First-principles data

Calculations on I4/mmm TiAl3(101) on Fm-3m BaS(100) with r2SCAN+rVV10 (remark: this method failed a lab check: work of separation) yield an interface separation energy of 0.898 J/m2.
Calculations on Ba<sub>4</sub>Ta<sub>2</sub>O<sub>9</sub> (10-12) deposited on magnesium orthosilicate (100) with r2SCAN+rVV10 yield an interface separation energy of 1.23 J/m2, a d<sub>min</sub> (film–substrate) of 1.89 Å and an interface dipole of -0.451 eV.